Simulation summary

* Si(111)-(2×2) adatom/rest-atom model + 7.8 HCl/nm² (adsorbed on the bare surface), periodic surface cell, 1.53 nm² in area: r2SCAN+rVV10 (remark: a rebuilt layer, which a real surface needn't reach; this method missed its lab check on level shifts) vacuum-level shift ΔE_vac from the unmodified surface, with the slab-interior potential as reference 0.63 eV